Calculated properties

PET-MAD-S 1.6 (machine-learned potential) gives Be3Hg2S3Te2 (I-4m2) a lowest q = 0 optical phonon frequency ν_opt (minus sign if imaginary) of 10.81 cm⁻¹. PET-OMat-S (machine-learned potential) predicts that Ba2GaAl (R3m) has a lowest q = 0 optical phonon frequency ν_opt (minus sign if imaginary) of 48.44 cm⁻¹.